An O atom (of a hydroxyl; neighbours Ga at 1.96 Å (which has 5 O), Zn at 2.15 Å (5 O), In at 2.63 Å (4 O); H at 0.965 Å; 0.97 Å from the defect) at interstitial H (charge -1; as a hydroxyl; nearest metals Ga at 2.5 Å, Zn at 2.7 Å, In at 3.0 Å, In at 3.2 Å and Zn at 3.6 Å) in InGaZnO4 (amorphous) was studied in LAK ΔSCF on r2SCAN geometries (remark: a learned potential made the glass; metals trap two of the electrons, and in HSE06 such forms are almost never as stable as charge +1; includes a lasting rearrangement of the glass; without the cell's charged background, about 0.2 eV higher per unit of positive charge), where its O 1s core-level shift (CLS) from the mean O binding energy in the pristine film equals 1.86 eV.